Calculated properties

LaGdI5Br (No. 1) by r²SCAN+rVV10 -> density 4.76 g/cm³, energy above competing phases 47 meV/atom, cohesive energy 3.88 eV/atom
Tl3B2Cl9 (No. 2) by r²SCAN+rVV10 -> density 4.18 g/cm³, energy above competing phases 69 meV/atom, cohesive energy 3.40 eV/atom